- monoclinic HfO2, Vac_Hf defect, net spin moment: 1 μB for charge -1, 0 μB for charge -2, metastable defect configuration for charge -2: DD-r2SCAN (remark: one charge is never the lowest (negative U)) ΔQ (-1/-2) 5.69 amu^½ Å, largest atomic displacement between the -1 and -2 charge states 0.89 Å
- 4H-SiC (space group P63mc), Ni on Si's site, on the hexagonal site of Si, net spin 3 μB at charge -1 and 2 μB at charge -2: DD-r2SCAN ΔQ (-1/-2) 0.69 amu^½ Å, largest atomic displacement between the -1 and -2 charge states 0.09 Å
- β-Si3N4 (space group P63/m), P on Si's site, net spin 1 μB at charge 0 and 0 μB at charge -1, in a metastable form at charge 0: r2SCAN meta-GGA (remark: one charge is never the lowest (negative U); it has rearranged away from the named sites) ΔQ (0/-1) 8.29 amu^½ Å, largest atomic displacement between the 0 and -1 charge states 1.38 Å